Simulation summary

Within r2SCAN meta-GGA, MnPdPtSc [F-43m] is found to have an electrons per atom (filled shells, Pt 5d) of 9.1 and a band centre from the Fermi level (filled shells, Pt 5d) of -3.80 eV.
Hf<sub>4</sub>PdZn [Cmmm] was studied in r2SCAN meta-GGA, where its nearest neighbours (Hf–Pd) equals 2.90 Å and its nearest neighbours (Hf–Zn) equals 2.90 Å.
Within r2SCAN meta-GGA, Cs2Ba2PuO6 [C2/m] is found to have an electron density of states mass of 10 m_e, an effective density of conduction states at 300 K of 8.5e+20 per cm³, a distance to the next conduction band of its spin of 0.00 eV, a distance to the conduction bottom of the other spin of 0.63 eV, a hole mass of 22 m_e and a hole density of states mass of 9.9 m_e.
Zn2GaCr3Se8 [R-3m] was studied in r2SCAN meta-GGA, where its bulk over shear modulus equals 2.04, its longitudinal sound speed equals 4.77 km/s, its transverse sound speed equals 2.60 km/s, its mean sound speed equals 2.90 km/s, its Debye temperature equals 312 K and its minimum lattice thermal conductivity equals 0.73 W/(m K).